Task: estimate the DFT-r2SCAN result for Rh₃Cr (Pm3̄m).
Answer: V_zz(Cr) 0.00 ×10²¹ V/m², V_zz(Rh) -1.77 ×10²¹ V/m² and asymmetry parameter η of the Rh EFG tensor 0.00

Task: estimate the DFT-r2SCAN result for Ga₅RuSc₆ (Cmmm).
Answer: Bader partial charge averaged over Sc sites 1.43 e, Bader partial charge averaged over Ru sites -1.88 e and Bader partial charge averaged over Ga sites -1.34 e

Q: What does DFT-r2SCAN give for In₉MgLa₂ (P4/mmm)?
A: The bare Drude plasma energy is 4.76 eV, the smallest principal Drude plasma energy ħω_p is 4.02 eV, the energy of the lowest plasmon mode is 11.66 eV, the localised surface plasmon Q factor (−ε_1/ε_2) for 633 nm light is 1.1, the solar absorptance at zero transmittance is 23 % and the VLT (10 nm film) is 18 %.

Q: What does DFT-r2SCAN give for Sr6AuZn2 (C2/m)?
A: The total magnetic moment per atom is 0.00 μ_B/atom.

Q: What does DFT-r2SCAN give for Co₃Fe₄ (R3̄m)?
A: The volume-normalized absorption cross section of a small nanosphere in water (400–700 nm) is 14 μm²/μm³ and the volume-normalized absorption cross section of a small nanosphere in water (700–1350 nm) is 6.4 μm²/μm³.

Q: What does DFT-r2SCAN give for In₃IrY₃Ge₂ (P6̄2m)?
A: The shear modulus of elasticity is 59.8 GPa, the Young's modulus E is 148 GPa, the Poisson's coefficient ν is 0.23, the mass per unit volume is 7.96 g/cm³, the hydrostatic bulk modulus is 92.1 GPa and the A_U is 0.16.

Q: What does DFT-r2SCAN give for Al₃InAu₄Ba₂ (P4̄m2)?
A: The real part ε_1 of the complex permittivity for 633 nm light is -13 and the Im(ε) at 633 nm is 18.

Q: What does r²SCAN+U give for CrGaCu₂O₄ (P3̄m1)?
A: The electron effective mass m_n* (density of states) is 0.62 m₀, the effective density of states for electrons at T = 300 K is 1.2e+19 cm^-3, the splitting between the lowest CB and the next like-spin CB is 0.67 eV, the effective hole mass is 3.7 m₀, the m_dh* is 11 m₀ and the effective density of states at the valence band edge at 300 K is 8.7e+20 cm^-3.

Task: estimate the DFT-r2SCAN result for YPd4Au3O12 (Im-3).
Answer: orbital-resolved DOS at E_F for Y 4d (eV⁻¹ per Y atom) 0.069, orbital-resolved DOS at E_F for Pd 4d (eV⁻¹ per Pd atom) 1.03, orbital-resolved DOS at E_F for Au 5d (eV⁻¹ per Au atom) 0.19 and orbital-resolved DOS at E_F for O 2p (eV⁻¹ per O atom) 0.25

Q: What does DFT-r2SCAN give for Zr₂₁S₈ (I4/m) (remark: metallic, and in good metals electrons carry most of the heat)?
A: The bulk-to-shear modulus ratio is 2.20, the longitudinal acoustic velocity is 5.67 km s⁻¹, the transverse wave speed c_T is 3.01 km s⁻¹, the average speed of sound is 3.37 km s⁻¹, the T_D is 370 K and the κ_ph,min is 0.89 W m⁻¹ K⁻¹.

Q: What does DFT-r2SCAN give for HfPa₈S₁₇ (C2/m)?
A: The magnetization is 0.20 T and the spin polarization at the Fermi level is 100 %.

Task: estimate the r²SCAN + SOC result for CaMnIrP2 (I-4m2).
Answer: magnetocrystalline anisotropy K 8.36 MJ/m³ and magnetic anisotropy energy (MAE) 4.2 meV per magnetic atom

Task: estimate the DFT-r2SCAN result for InMnCu₂S₄ (I4̄2m).
Answer: heat of formation -0.67 eV/atom

Task: estimate the DFT-r2SCAN result for PtNi₂Se₄ (P1̄).
Answer: real part ε_1 of the complex permittivity for 633 nm light -1.4 and Im(ε) at 633 nm 17

Task: estimate the DFT-r2SCAN result for SnPd₆V (P4/mmm).
Answer: largest local spin moment inside an integration sphere 1.70 μ_B

Task: estimate the DFT-r2SCAN result for Zn₃Mg₉La (C2/m) (remark: metallic, and in good metals electrons carry most of the heat).
Answer: bulk-to-shear modulus ratio 1.29, longitudinal acoustic velocity 5.41 km s⁻¹, transverse wave speed c_T 3.34 km s⁻¹, average speed of sound 3.68 km s⁻¹, T_D 396 K and κ_ph,min 0.88 W m⁻¹ K⁻¹

Q: What does r²SCAN+U give for VRbF₄ (Cmmm)?
A: The Bader volume averaged over Rb sites is 27.8 Å³, the Bader volume averaged over V sites is 7.6 Å³ and the Bader volume averaged over F sites is 15.6 Å³.

Task: estimate the DFT-r2SCAN result for Ti6IrN (P-1).
Answer: L* (CIELAB colour) 79, colour parameter a* -1, CIE 1976 b* coordinate 2 and colour coordinate C* (CIELAB) 2

Task: estimate the DFT-r2SCAN result for Sr₃Li₄As₂P₂ (Immm).
Answer: occupation n_4s per As atom 1.7, occupied As 4s band center relative to the valence band maximum -9.87 eV, occupation n_4p per As atom 5.0, occupied As 4p band center relative to the valence band maximum -1.78 eV, occupation n_3p per P atom 4.4 and occupied P 3p band center relative to the valence band maximum -2.65 eV

Task: estimate the DFT-r2SCAN result for BiIn₅La₆ (Immm).
Answer: intensity reflection coefficient at 450 nm 52 %, intensity reflection coefficient at 550 nm 58 %, intensity reflection coefficient at 633 nm 61 % and intensity reflection coefficient at 650 nm 60 %

Q: What does r²SCAN+rVV10 give for Nd₂CaPo₄ (P2/m)?
A: The m_e* is 0.35 m₀.

Q: What does DFT-r2SCAN give for RhCo₄Ti₅ (P4/mmm)?
A: The worst-axis resistivity scaling figure of merit ρ_0 × λ is 57.9 ×10⁻¹⁶ Ω m².

Q: What does DFT-r2SCAN give for Heusler Co2MnSi (Fm-3m)?
A: The stiffness matrix element C11 is 354 GPa, the stiffness matrix element C12 is 180 GPa and the stiffness matrix element C44 is 168 GPa.

Q: What does DFT-r2SCAN give for Au₁₁MgSr (C2/m)?
A: The real part ε_1 of the complex permittivity for 633 nm light is -14 and the Im(ε) at 633 nm is 13.